Computed values

We ran HSE06+D3 on MgAlSiN<sub>3</sub> in P2<sub>1</sub> and found that its ΔH<sub>f</sub> is -1.46 eV per atom.